* TiN(001) on La2SiO5(100) (X1 oxyorthosilicate structure): r²SCAN+rVV10 equilibrium interfacial distance d0 2.15 angstrom
* Cu(111)/LaAlO3(10−10) stack: r²SCAN+rVV10 equilibrium interfacial distance d0 1.69 angstrom
* Ta(110)/TiO2-ended SrTiO3(001) stack: r²SCAN+rVV10 equilibrium interfacial distance d0 1.14 angstrom
* Tl(0001)/β-gallia-structured Ga2O3(100) stack: r²SCAN+rVV10 equilibrium interfacial distance d0 2.94 angstrom
* Ag(111)/Mo2C(101) stack: r²SCAN+rVV10 equilibrium interfacial distance d0 2.05 angstrom
* Ag(001)/AlF3(10−10) stack: r²SCAN+rVV10 equilibrium interfacial distance d0 2.48 angstrom
* Ir(111)/α-cristobalite-structured SiO2(101) stack: r²SCAN+rVV10 equilibrium interfacial distance d0 2.41 angstrom
* Ag(111)/Ta2O5(100) stack: r²SCAN+rVV10 equilibrium interfacial distance d0 2.41 angstrom
* RuAl(110)/SrHfO3(001) stack: r²SCAN+rVV10 equilibrium interfacial distance d0 1.82 angstrom
* CuPd(110)/tetragonal zirconia-structured HfO2(001) stack: r²SCAN+rVV10 equilibrium interfacial distance d0 1.97 angstrom
* Ru(0001)/BaO-ended BaZrO3(001) stack: r²SCAN+rVV10 equilibrium interfacial distance d0 2.66 angstrom
* Pd(001)/corundum-structured In2O3(0001) stack: r²SCAN+rVV10 equilibrium interfacial distance d0 1.91 angstrom
* Ir(001)/corundum-structured Al2O3(11−20) stack: r²SCAN+rVV10 equilibrium interfacial distance d0 1.93 angstrom
* Pb(001) on ZnTiO3(10−14) (ilmenite structure): r²SCAN+rVV10 equilibrium interfacial distance d0 2.07 angstrom
* In(101) on TiO2-ended SrTiO3(001) (cubic perovskite structure): r²SCAN+rVV10 equilibrium interfacial distance d0 2.55 angstrom
* Ir(111)/Sr-ended SrSnO3(010) stack: r²SCAN+rVV10 equilibrium interfacial distance d0 2.47 angstrom
* Bi(0001) on SnO2(110) (rutile structure): r²SCAN+rVV10 equilibrium interfacial distance d0 2.06 angstrom
* Ag(001)/polar orthorhombic hafnia-structured ZrO2(210) stack: r²SCAN+rVV10 equilibrium interfacial distance d0 2.00 angstrom
* Ni(001)/tetragonal zirconia-structured ZrO2(101) stack: r²SCAN+rVV10 equilibrium interfacial distance d0 1.56 angstrom
* Cu(001)/LaInO3(100) stack: r²SCAN+rVV10 equilibrium interfacial distance d0 1.67 angstrom
* Cr(110)/YPO4(100) stack: r²SCAN+rVV10 equilibrium interfacial distance d0 1.78 angstrom
* Cu(111)/KTaO3(110) stack: r²SCAN+rVV10 equilibrium interfacial distance d0 1.72 angstrom
* Ag(001)/Sc2O3(110) stack: r²SCAN+rVV10 equilibrium interfacial distance d0 2.20 angstrom
* Cu(111)/baddeleyite-structured ZrO2(001) stack: r²SCAN+rVV10 equilibrium interfacial distance d0 1.72 angstrom